Calculated properties

GGA-PBEsol predicts that HfSi2N4 (space group Cc) (at 4 GPa) has a longest distance from N to its first shell of neighbours of 1.895 Å and a change in volume of -1.963 %.

GGA-PBE gives MgPbGe$_{2}$N$_{4}$ (space group Cm) (pressurized to 2 GPa) a longest distance from N to its first shell of neighbours of 2.105 Å and a change in volume of -2.162 %.

GGA-PBE predicts that Hf$_{2}$Ti$_{3}$Mo$_{3}$N$_{8}$ (space group Pm) (+1% uniaxial strain parallel to [001]) has a longest distance from N to its first shell of neighbours of 2.607 Å and a mean transverse strain of -0.205 %.

GGA-PBEsol predicts that GaB$_{2}$N$_{3}$ (space group Imm2) (+1.6% biaxial strain parallel to (001)) has a longest distance from N to its first shell of neighbours of 1.648 Å and a strain normal to the (001) plane of -1.080 %.

GGA-PBE gives ZrTiNbN$_{3}$ (space group Imm2) (+0.8% biaxial strain parallel to (001)) a longest distance from N to its first shell of neighbours of 2.278 Å and a strain normal to the (001) plane of -0.651 %.

GGA-PBEsol predicts that Ta$_{2}$W$_{2}$MoN$_{5}$ (space group C2) (pressurized to 2 GPa) has a longest distance from N to its first shell of neighbours of 2.216 Å and a change in volume of -0.511 %.

GGA-PBE predicts that ScIn$_{7}$N$_{8}$ (space group C2/m) (-1% uniaxial strain parallel to [001]) has a longest distance from N to its first shell of neighbours of 2.375 Å and a mean transverse strain of 0.253 %.

r²SCAN gives Ga$_{2}$Al$_{2}$N$_{3}$Sb (space group Pm) (-1.5% biaxial strain parallel to (001)) a longest distance from N to its first shell of neighbours of 1.962 Å.

GGA-PBEsol predicts that Hf$_{2}$Zr$_{3}$TiN$_{6}$ (space group Cm) (+1.5% biaxial strain parallel to (001)) has a longest distance from N to its first shell of neighbours of 2.318 Å and a strain normal to the (001) plane of -0.909 %.

GGA-PBE gives GeSi$_{2}$N$_{4}$ (space group Imma) (-2.4% biaxial strain parallel to (001)) a longest distance from N to its first shell of neighbours of 2.013 Å and a strain normal to the (001) plane of 1.773 %.

r²SCAN gives TaNb$_{4}$CN$_{4}$ (space group Amm2) (pressurized to 4 GPa) a longest distance from N to its first shell of neighbours of 2.264 Å and a change in volume of -1.198 %.

GGA-PBEsol predicts that Sc$_{4}$N$_{3}$F$_{3}$ (space group C2) (+2% uniaxial strain parallel to [100]) has a longest distance from N to its first shell of neighbours of 2.260 Å and a mean transverse strain of -0.983 %.